Simulation summary

m-HfO2, Ti on the Hf site paired with an O monovacancy, charge -2, spin 1, on the O site with 4 Hf at a mean 2.20 Å, about C1 symmetry, nucleus: Hf with 7 O at 2.08 to 2.27 Å, 3.39 Å from the atom with the most spin | r²SCAN on HSE06 geometries (remark: hardly checked against measurements for such a metal; the isotropic part lacks core polarization) | A_iso(¹⁷⁷Hf): 4.85 MHz | axial hyperfine constant b of hafnium-177 with A∥ = a + 2b: -0.13 MHz